Calculated properties

With r2SCAN, we obtain for HfNbIr6 (P4/mmm) a ΔH$_f$ of -0.78 eV atom⁻¹.
With r2SCAN, we obtain for Hf$_4$C$_2$AsP (P$\bar{6}$m2) a computed energy gap of 0.00 eV.
With r²SCAN+U, we obtain for CeMoF$_6$ (P312) a density of states effective mass for electrons of 24 mₑ, a N$_C$ (300 K) of 2.9e+21 cm^-3, a separation between the lowest conduction band and the next one of the same spin of 0.00 eV, an energy distance to the bottom of the conduction band of opposite spin of 0.81 eV, a valence band DOS mass of 35 mₑ and a valence-band effective DOS at 300 K of 5.3e+21 cm^-3.
With r2SCAN, we obtain for Sc2Pd4Au3 (C2/m) an avg. Bader vol. (Sc) of 10.0 Å^3, an avg. Bader vol. (Pd) of 17.6 Å^3 and an avg. Bader vol. (Au) of 19.7 Å^3.
With HSE06, we obtain for Ca$_3$InP$_3$ (Pnma) a computed energy gap of 1.67 eV.
Calculations on SrLaSe$_2$ (R$\bar{3}$m) with r²SCAN+rVV10 yield a La quadrupolar coupling constant C$_Q$ (absolute value) of 1.38 MHz, a max. NQR freq. (La) of 0.295 MHz, an EFG V$_{zz}$ (Se) of 0.15 ×10²¹ V/m² and an asymmetry parameter of the electric field gradient at Se of 0.00.
Calculations on Au$_6$ZnSb (C2/m) with r2SCAN yield a density of states at the Fermi level with spin-orbit coupling of 0.30 per eV per atom.
With r²SCAN shifted to the HSE06 gap, we obtain for K$_2$MgSiO$_4$ (Pca2$_1$) a lowest photon energy with direct absorption coefficient α$_{dir}$ ≥ 1 μm⁻¹ of 6.90 eV, a computed absorption threshold measured from the band-gap energy of 1.01 eV, a lowest photon energy with direct absorption coefficient α$_{dir}$ ≥ 10 μm⁻¹ of 7.41 eV, an α$_{direct}$ at λ = 589 nm of 0.00 per μm and an ideal solar cell efficiency for a 0.5 μm thick absorber with direct absorption only of 0.0 %.
With r²SCAN+rVV10, we obtain for K$_2$UZr$_2$Se$_6$ (C2/m) a ΔH$_f$ of -1.61 eV atom⁻¹.
With r2SCAN, we obtain for InGa$_4$ (Fmmm) a crystallographic density D$_x$ of 6.65 g/cm³.
Calculations on In2HfI2Br4 (C2/m) with r²SCAN+rVV10 yield an avg. Bader vol. (In) of 31.6 Å^3, an avg. Bader vol. (Hf) of 12.9 Å^3, an avg. Bader vol. (I) of 44.0 Å^3 and an avg. Bader vol. (Br) of 35.5 Å^3.
Calculations on Ba$_3$Zn$_2$Sb$_2$As$_2$ (C2/m) with r²SCAN+rVV10 yield a density of states at the Fermi level with spin-orbit coupling of 0.08 per eV per atom.
Calculations on TiAsTe$_4$ (C2/m) with r²SCAN+rVV10 yield an average QTAIM charge of Ti of 1.49 e, an average QTAIM charge of As of 0.18 e and an average QTAIM charge of Te of -0.42 e.
With r2SCAN, we obtain for ScHfZr$_2$As$_4$ (P2/m) a volume-normalized absorption cross section of a small nanosphere in water (400–700 nm) of 16 μm²/μm³ and a volume-normalized absorption cross section of a small nanosphere in water (700–1350 nm) of 12 μm²/μm³.
Calculations on K$_3$Tl$_2$InI$_6$ (C2/m) with r²SCAN+rVV10 yield a V/N of 42.6 A^3/atom.
With r2SCAN, we obtain for Y$_2$ZnGa$_2$ (C2/m) an ω$_p$ of 2.79 eV, a r.m.s. Fermi speed of 4.06 ×10⁵ m/s, a product of resistivity and mean free path of 27.5 ×10⁻¹⁶ Ω m², a smallest intraband plasma frequency of 2.55 eV, a highest plasma frequency ω$_p$ in any direction of 3.03 eV and a ρλ product along the best axis of 22.8 ×10⁻¹⁶ Ω m².
Calculations on PbCo$_2$(AsO$_4$)$_2$ (R$\bar{3}$) with r²SCAN+U yield a ΔE to next VB (same spin) of 0.00 eV.
Calculations on MnRhZn$_4$ (Immm) with r2SCAN yield a Mn-3d N(E$_F$) per eV per Mn atom of 0.27, a Rh-4d N(E$_F$) per eV per Rh atom of 0.30 and a Zn-3d N(E$_F$) per eV per Zn atom of 0.005.
Calculations on Cu$_8$Ag (Immm) with r2SCAN yield an average imaginary part of the interband relative permittivity (800–2500 nm) of 4.6.
With r2SCAN, we obtain for Ti$_4$NiZn (P4/mmm) an EFG V$_{zz}$ (Ni) of -3.26 ×10²¹ V/m², an asymmetry parameter of the electric field gradient at Ni of 0.00, a Ni quadrupolar coupling constant C$_Q$ (absolute value) of 12.8 MHz, a max. NQR freq. (Ni) of 6.38 MHz, an EFG V$_{zz}$ (Zn) of -1.67 ×10²¹ V/m² and an asymmetry parameter of the electric field gradient at Zn of 0.00.
With r²SCAN + spin-orbit coupling, we obtain for Ti$_2$VTe$_4$ (Cm) a magnetic anisotropy constant K of 0.14 MJ/m³ and a magnetic anisotropy energy (MAE) of 0.080 meV per magnetic atom.
With HSE06, we obtain for Zn3(PO4)2·8H2O (C2/m) a computed energy gap of 6.19 eV.
With r²SCAN+rVV10, we obtain for Tl2Bi2US6 (C2/m) an abs(m$_{spin}$) on U (SOC) of 1.76 μ_B.
With r²SCAN+rVV10, we obtain for C$_{12}$H$_{12}$CdN$_4$O$_5$S (P$\bar{1}$) an energy offset between the first and second valence bands of 0.01 eV.